Computed values

Formula; Space group; Method; Remark; Magnetic moment [μB per atom]
Cu7BeGe; Cm; r2SCAN; -; 0.00
La2C3; I-43d; r2SCAN; -; 0.00
NdAl3C3; R3m; r2SCAN+rVV10; 4f moments left out; 0.00
YHf2N4; I-42d; r2SCAN; -; 0.00
Cs2Sn2O3; I213; r2SCAN+rVV10; -; 0.00
Cs2Pt3In4Sb; R-3m; r2SCAN+rVV10; -; 0.00
Ni9O10; C2/m; r2SCAN+U; -; 0.00
Sc2ZrN3; P6_3/mmc; r2SCAN; -; 0.00